Calculated properties

Crystal	Space group	Case	Functional	Remark	Result
thermal ALD of Rh on Rh(111) from Rh(hfac)(CO)2, then N2H4	-	doses: 10 Pa for 2 s then 100 Pa for 10 s, with 5 s purges, hfac: hexafluoroacetylacetonate	a mean-field microkinetic model on optB88-vdW//rev-vdW-DF2 (worse than guessing on published processes)	this model missed its lab check; the model has no sink for the precursor's carbon, so any that stays limits growth	lower limit of the ALD temperature window (scanned from 50 to 400 °C) 300 °C
bcc W Σ25(430)[001] symmetrical tilt grain boundary	-	-	PBEsol	the same calculation in r2SCAN missed its lab check	excess energy of the grain boundary per unit area 2.070 J m-2
Sr-site-substituted SrTiO3 in the perovskite structure (1 Ba per 4 f.u.)	-	(001) layer, +3% equibiaxial strain, Pm space group, pc axes a ≤ b	PBEsol	the same calculation in r2SCAN+rVV10 missed its lab check; for one orientation of the dopants; the cell is polar, so this may be a frozen ferroelectric's response; r2SCAN+rVV10 missed a lab check of how strain shifts anatase's soft mode; omits the quantum motion that keeps real SrTiO3 non-polar	soft-mode wavenumber along a 109 cm-1; soft TO mode frequency for E ∥ b 82 cm-1; soft-mode wavenumber along c 126 cm-1; proportion of the ionic dielectric response along a arising from the soft phonon 0.11; soft-mode fraction of the ionic dielectric tensor component ε_ion,bb 0.16; soft-mode share of the c-axis lattice permittivity 0.14
gaseous RuF3Cl⁻	-	quartet, anion of: chlorotrifluororuthenium	ωB97X-D3(BJ)	-	shortest centre–ligand Ru–F bond distance 1.884 angstrom; longest centre–ligand distance r_max(Ru–F) 1.902 angstrom; Ru–Cl separation 2.291 angstrom; Cl-Ru-F bond angle (min.) 91 °; maximum bond angle θ(Cl-Ru-F) 180 °; smallest fluorine–ruthenium–fluorine angle 89 °
atomic Cl adsorbed on Si/Ti-terminated C54-TiSi2(131) (axes a < b < c)	-	-	detailed balance with unit sticking on r²SCAN+rVV10//rev-vdW-DF2	the same calculation in rev-vdW-DF2 missed its lab check on binding energies	common logarithm of the desorption rate coefficient k_des in s⁻¹ at 200 °C -31.9; common logarithm of the desorption rate coefficient k_des in s⁻¹ at 300 °C -23.9; common logarithm of the desorption rate coefficient k_des in s⁻¹ at 400 °C -18.3
GaN	-	Ir interstitial, spin state with total moment 1 μB for defect charge +2 and 0 μB for defect charge +1	r2SCAN	one charge is never the lowest (negative U); such energies were too low in their lab check	vertical PL energy, conduction band electron captured by the defect at q = +2 1.30 eV; vertical photoionization energy for hole emission from charge state +2 1.06 eV
zincblende GeSi	-	Au on the Si site, at the chemical-potential limit giving the lowest formation energy, Δμ(Au) = -0.02 eV, Δμ(Si) = 0 eV (elemental references)	r²SCAN with HSE06 band edges	the defect may not keep this charge in a larger cell; not checked against measurements	E_form at the VBM (q = -2) 3.72 eV
OSG network (SiCOH) of composition Si30C10O55H30 with a third as many CH3 groups as silicon atoms	-	one NH3 molecule	r²SCAN on r²SCAN+rVV10 geometries	not checked against measurements; the glass is a bond-switching model; in some cells what the saddle joins is unconfirmed, or a lower path may be missing, or the top is approximate, as no saddle converged	median Ea for permeation (highest transition state on the easiest route through the glass vs. the free gas, n = 5 cells) 0.46 eV; overall diffusion barrier along the optimal minimum-energy path (MEP) through the glass, referenced to the lowest-energy site (5-cell median) 0.77 eV
4H-SiC	P6_3mc	Cu on the Si site, at the h site of Si, total magnetic moment 1 μ_B for q = -2 and 0 μ_B for q = -3	DD-r²SCAN + one-dimensional multiphonon theory with HSE06 coupling	such values missed their lab check badly, and real capture can be far faster	direct NMP electron capture cross section, 300 K, charge state -2 6.1e-20 cm²
CH3NH(ads) → CH3N(ads) + H(ads) on hexagonal MoSi2(10-11) (Si termination)	-	-	r²SCAN+rVV10//rev-vdW-DF2	the same calculation in rev-vdW-DF2 missed its lab check	activation energy (Ea) relative to the adsorbed reactant state 1.37 eV
amorphous Ga-Zn mixed oxide with a molar Ga-to-Zn ratio of 2:1	-	H on metal at an O vacancy holding two H (charge 0)	r2SCAN	such values missed their lab check, which had only other elements; a learned potential made the glass	average absolute value of C_Q(²H) across 4 sites 0.084 MHz; unsigned quadrupolar coupling C_Q of the ²H nucleus, lowest value among 4 sites 0.071 MHz; largest ²H NMR quadrupolar coupling magnitude C_Q in a set of 4 sites 0.096 MHz; ²H C_Q magnitude std. dev. (1σ, 4 sites) 0.012 MHz
the aqueous equilibrium [Mg(NH3)(H2O)5]²⁺ ⇌ [Mg(NH3)(OH)(H2O)4]⁺ + H⁺	-	-	r²SCAN-D4/SMD//B3LYP-D4 with no outer waters and a literature proton hydration energy	the same calculation in ωB97M-V/SMD missed its lab check; the method's mean absolute error on like measurements is 4.0 log units	dissociation constant (pKa, 25 °C) 12.1
neutral loss of I from rearranged gaseous MnI3⁺ yielding the fragment ion MnI2⁺	-	-	ωB97M-V//ωB97X-D3(BJ)	not checked against measurements; includes a large, rough spin-orbit shift; spin-contaminated	ΔE_diss(0 K) 1.66 eV
BaSi2	P6/mmm	r2SCAN-optimized geometry	LAK + Boltzmann transport with a constant mean free path	the same calculation in r2SCAN missed its lab check; the lattice has imaginary phonons at 295 K in one or more functionals; so anisotropic that a polycrystal's value can lie far from the mean	weak-field ordinary Hall coefficient at 295 K with the magnetic field along the a axis -1.02 ×10⁻¹⁰ m³/C; initial slope dρ_H/dB of the ordinary Hall resistivity at 295 K for B ∥ c (negative if electron-like) -1.54 ×10⁻¹⁰ m³/C; direction-averaged initial slope dρ_H/dB of the ordinary Hall resistivity at 295 K (negative if electron-like) -1.20 ×10⁻¹⁰ m³/C
gaseous MnI(CO)4	-	name: tetracarbonyliodomanganese	binary-encounter-Bethe (BEB) theory on Hartree-Fock orbitals with an ωB97M-V threshold	not checked against measurements; its ionization threshold is unsure; Hartree-Fock's electronic state may differ from DFT's	maximum total EI cross section 17.4 Å²; peak position of the electron-impact ionization cross section 86 eV
gaseous SiF3(OMe)⁻	-	doublet, anion of: trifluoro(methoxy)silane	ωB97X-D3(BJ)	the ion is at best metastable	maximum Hirshfeld spin population on a single F atom 0.11; OCH3 group spin population (Hirshfeld) 0.20